Simulation summary

Calculations on a V_O–2H complex near the Al2O3/cation-terminated In0.5Ga0.5As(001) interface (0.1 Å below interface 1 on the In0.5Ga0.5As side, top Al2O3/cation-terminated In0.5Ga0.5As(001) interface) with TASK (remark: one site in one model; one charge is only metastable; the passivant doesn't stay bonded at the defect; the same calculation in HSE06 missed its lab check) yield an E_t − E_v (+4/+2), In0.5Ga0.5As of -1.23 eV and an E_t − E_v (+3/+2), In0.5Ga0.5As of -2.56 eV.